According to BLYP, tetragonal MnReIr8 (P4/m, no. 83) (uud state) (remark: doubtful) has an energy relative to the ferromagnetically initialized state of 5.822 meV per Mn atom.
At the HSE06 level, orthorhombic YMnC2 (Cmcm, no. 63) (moments alternating up-down-up-down) (remark: doubtful: it includes the strain energy of another functional's geometry) shows an energy relative to the ferromagnetically initialized state of 155.2 meV per Mn atom.
At the BLYP level, TaMnCo2 (P4/mmm) (spins 120° spiral) (remark: doubtful: it includes the strain energy of another functional's geometry) shows an energy relative to the ferromagnetically initialized state of 66.76 meV per Mn atom.
According to r2SCAN, LaPdMnGe2 (I-4m2) (spins up-up-down) (remark: doubtful) has an energy relative to the ferromagnetically initialized state of 38.18 meV per Mn atom.
At the r2SCAN level, MnIr3Al2 (P-3m1) (spins up-up-down-down) (remark: doubtful) shows an energy relative to the ferromagnetically initialized state of 50.80 meV per Mn atom.
According to LDA, trigonal MnNi3Ga2 (P-3m1, no. 164) (120° spiral magnetic order) (remark: doubtful) has an energy relative to the ferromagnetically initialized state of 13.01 meV per Mn atom.
According to HSE06, rhombohedral Mn3Cu3Se8 (R-3m, no. 166) (120° magnetic order) (remark: doubtful: the result may owe much to the strain of another method's geometry) has an energy relative to the ferromagnetically initialized state of 104.9 meV per Mn atom.
According to r2SCAN, monoclinic MnBPb (P2_1/m, no. 11) (moments alternating up-down-up-down) (remark: doubtful) has an energy relative to the ferromagnetically initialized state of -87.27 meV per Mn atom.
According to BEEF-vdW, tetragonal BaMnNiAs2 (I-4m2, no. 119) (uud state) (remark: doubtful) has an energy relative to the ferromagnetically initialized state of 20.93 meV per Mn atom.
According to BLYP, Mn3Pt (Pm-3n) (spins up-up-down) (remark: doubtful: it includes the strain energy of another functional's geometry) has an energy relative to the ferromagnetically initialized state of -172.2 meV per Mn atom.
According to r2SCAN, orthorhombic MnAlGe (Pmmn, no. 59) (AFM ↑↑↓↓) (remark: doubtful) has an energy relative to the ferromagnetically initialized state of 30.46 meV per Mn atom.
At the BEEF-vdW level, orthorhombic Cu2MnSbS4 (Fmm2, no. 42) (uud state) (remark: doubtful) shows an energy relative to the ferromagnetically initialized state of 62.94 meV per Mn atom.